Simulation summary

the gas-phase dissociation TeBr → Te + Br; CCSD(T)//ωB97X-D3(BJ) (remark: not checked against measurements); dissociation energy at 0 K: 2.12 eV
the gas-phase dissociation BCl3(NHMe2) → BCl3 + HNMe2; PBE0-D3(BJ)//ωB97X-D3(BJ) (remark: not checked against measurements); dissociation energy at 0 K: 1.36 eV